Within LDA, Cd1 O4 U1 [R$\bar{3}$m] ((0001) in-plane biaxial strain of +4.5%) (remark: doubtful) is found to have an electron effective mass m* of 4.40 m₀.
Al1 In1 N2 [Pca2$_{1}$] (lattice parameters set to GaAlN$_{2}$ values) was studied in LDA, where its electron effective mass m* equals 0.26 m₀.